When CO on GaN(101̄0) with every top Ga capped by one NH₂ and every top N capped by one H (undissociated, 1.01 molecules/nm²) is calculated with r²SCAN+rVV10 (remark: at best metastable, as a reacted form is lower in r2SCAN+rVV10), the shortest nonbonded distance from adsorbate C to surface H is 2.61 Å and the largest change in C-O bond length on adsorption is 0.002 Å.
We ran r²SCAN+rVV10 on SiMe4 adsorbed on Ge(100)-(2×1), with one OH and one H on each dimer, and every OH on the same side of the row (undissociated, 0.78 molecules/nm²) and found that its shortest nonbonded distance from adsorbate C to surface H is 2.70 Å.